With r2SCAN+U, we obtain for LiWF6 (P-1) an occupation n_5d per W atom of 2.9, a barycentre of the filled part of the W 5d band referenced to the valence band edge Ev of -5.87 eV, an occupation n_2p per F atom of 5.5 and a barycentre of the filled part of the F 2p band referenced to the valence band edge Ev of -5.17 eV.
With r2SCAN, we obtain for Ca2PdAu3Zn4 (P-4m2) a single-crystal elastic constant C11 of 85.1 GPa, a single-crystal elastic constant C12 of 72.6 GPa, a single-crystal elastic constant C13 of 83.3 GPa, a single-crystal elastic constant C33 of 126 GPa, a single-crystal elastic constant C44 of 23.8 GPa and a single-crystal elastic constant C66 of 25.4 GPa.